Calculations on SrPd6Si6 (Ibam) with r2SCAN meta-GGA yield an average Bader charge of Sr of 1.42 e, an average Bader charge of Pd of -0.67 e and an average Bader charge of Si of 0.43 e.
With r2SCAN meta-GGA, we obtain for CaLaAuGe (F-43m) an average Bader charge of Ca of 1.38 e, an average Bader charge of La of 1.49 e, an average Bader charge of Au of -1.30 e and an average Bader charge of Ge of -1.58 e.
Calculations on LaCo2Sn2 (C2/m) with r2SCAN meta-GGA yield an average Bader charge of La of 1.53 e, an average Bader charge of Co of -0.37 e and an average Bader charge of Sn of -0.39 e.
With r²SCAN+rVV10, we obtain for AgAuTe2 (Immm) an average Bader charge of Ag of 0.23 e, an average Bader charge of Au of -0.27 e and an average Bader charge of Te of 0.02 e.
Calculations on La3CuO2S3 (Pnma) with r2SCAN meta-GGA yield an average Bader charge of La of 2.00 e, an average Bader charge of Cu of 0.45 e, an average Bader charge of O of -1.34 e and an average Bader charge of S of -1.25 e.
With r²SCAN+rVV10, we obtain for Ca3In5Br12 (P-62m) an average Bader charge of Ca of 1.55 e, an average Bader charge of In of 0.82 e and an average Bader charge of Br of -0.73 e.
Calculations on Y2AuGa2 (C2/m) with r2SCAN meta-GGA yield an average Bader charge of Y of 1.66 e, an average Bader charge of Au of -1.60 e and an average Bader charge of Ga of -0.87 e.
Calculations on Pr5Co2B6 (R-3m) with r2SCAN meta-GGA yield an average Bader charge of Pr of 0.84 e, an average Bader charge of Co of -0.50 e and an average Bader charge of B of -0.49 e.
With r²SCAN+rVV10, we obtain for ordered K3AuI0.5Cl1.5 (C2/m) an average Bader charge of K of 0.83 e, an average Bader charge of Au of -0.80 e, an average Bader charge of I of -0.79 e and an average Bader charge of Cl of -0.86 e.
With r2SCAN meta-GGA, we obtain for MnAu6Zn5 (P2/m) an average Bader charge of Mn of 1.01 e, an average Bader charge of Au of -0.68 e and an average Bader charge of Zn of 0.61 e.
Calculations on La2AuGe2 (C2/m) with r2SCAN meta-GGA yield an average Bader charge of La of 1.45 e, an average Bader charge of Au of -1.12 e and an average Bader charge of Ge of -0.89 e.
Calculations on ordered Cs0.25Na0.75PbBr3 (Im-3) with r²SCAN+rVV10 yield an average Bader charge of Cs of 0.87 e, an average Bader charge of Na of 0.89 e, an average Bader charge of Pb of 1.21 e and an average Bader charge of Br of -0.70 e.
With r2SCAN meta-GGA, we obtain for CuAgAuZn2 (Cmcm) an average Bader charge of Cu of 0.14 e, an average Bader charge of Ag of -0.17 e, an average Bader charge of Au of -0.74 e and an average Bader charge of Zn of 0.38 e.
Calculations on Mg3CuAu2 (Cmmm) with r2SCAN meta-GGA yield an average Bader charge of Mg of 1.60 e, an average Bader charge of Cu of -1.15 e and an average Bader charge of Au of -1.82 e.
With r2SCAN meta-GGA, we obtain for Hf2NbN3 (C2/m) an average Bader charge of Hf of 2.13 e, an average Bader charge of Nb of 1.59 e and an average Bader charge of N of -1.95 e.
Calculations on MnRhPt6 (P4/mmm) with r2SCAN meta-GGA yield an average Bader charge of Mn of 1.13 e, an average Bader charge of Rh of 0.32 e and an average Bader charge of Pt of -0.24 e.
Calculations on VPd9Zn2 (P4/mmm) with r2SCAN meta-GGA yield an average Bader charge of V of 1.32 e, an average Bader charge of Pd of -0.27 e and an average Bader charge of Zn of 0.55 e.
With r²SCAN+rVV10, we obtain for K3Na3MgBr8 (R-3m) an average Bader charge of K of 0.83 e, an average Bader charge of Na of 0.88 e, an average Bader charge of Mg of 1.72 e and an average Bader charge of Br of -0.86 e.
With r²SCAN+rVV10, we obtain for C14H10Br2CuN4 (P21/c) an average Bader charge of Cu of 0.97 e, an average Bader charge of C of 0.14 e, an average Bader charge of N of -0.70 e, an average Bader charge of H of 0.10 e and an average Bader charge of Br of -0.57 e.
Calculations on LaPt2AuSi (P4/nmm) with r2SCAN meta-GGA yield an average Bader charge of La of 1.72 e, an average Bader charge of Pt of -1.29 e, an average Bader charge of Au of -0.37 e and an average Bader charge of Si of 1.23 e.
Calculations on Y5InAl2 (I4/mcm) with r2SCAN meta-GGA yield an average Bader charge of Y of 1.35 e, an average Bader charge of In of -2.61 e and an average Bader charge of Al of -2.05 e.
With r²SCAN+rVV10, we obtain for Fr2PbTe2 (Ibam) an average Bader charge of Fr of 0.76 e, an average Bader charge of Pb of 0.59 e and an average Bader charge of Te of -1.06 e.
With r2SCAN meta-GGA, we obtain for Sc2Cr2C3 (C2/m) an average Bader charge of Sc of 1.67 e, an average Bader charge of Cr of 0.98 e and an average Bader charge of C of -1.77 e.
With r2SCAN meta-GGA, we obtain for TlVO2(TeO3) (Pna21) an average Bader charge of Tl of 0.84 e, an average Bader charge of V of 2.30 e, an average Bader charge of Te of 2.41 e and an average Bader charge of O of -1.11 e.
Calculations on CuC2N8·H2O (C2/c) with r2SCAN meta-GGA yield an average Bader charge of Cu of 1.20 e, an average Bader charge of C of 1.09 e, an average Bader charge of O of -1.21 e, an average Bader charge of N of -0.42 e and an average Bader charge of H of 0.62 e.
Calculations on Cs3AgMg2Br8 (P-3m1) with r²SCAN+rVV10 yield an average Bader charge of Cs of 0.86 e, an average Bader charge of Ag of 0.56 e, an average Bader charge of Mg of 1.69 e and an average Bader charge of Br of -0.82 e.
With r2SCAN meta-GGA, we obtain for Cu3MoS4 (P-43m) an average Bader charge of Cu of 0.53 e, an average Bader charge of Mo of 1.29 e and an average Bader charge of S of -0.72 e.
Calculations on V3WS6 (P6322) with r2SCAN meta-GGA yield an average Bader charge of V of 1.39 e, an average Bader charge of W of 1.49 e and an average Bader charge of S of -0.94 e.
With r²SCAN+rVV10, we obtain for Sr2OBrCl (C2/m) an average Bader charge of Sr of 1.57 e, an average Bader charge of O of -1.48 e, an average Bader charge of Br of -0.83 e and an average Bader charge of Cl of -0.83 e.
With r2SCAN meta-GGA, we obtain for Ca2PdAu (Fm-3m) an average Bader charge of Ca of 1.36 e, an average Bader charge of Pd of -1.32 e and an average Bader charge of Au of -1.41 e.
With r2SCAN meta-GGA, we obtain for Sc3Ir2Ga3 (P-62m) an average Bader charge of Sc of 1.58 e, an average Bader charge of Ir of -1.81 e and an average Bader charge of Ga of -0.37 e.
Calculations on Ba2Ag (Pnma) with r2SCAN meta-GGA yield an average Bader charge of Ba of 0.82 e and an average Bader charge of Ag of -1.65 e.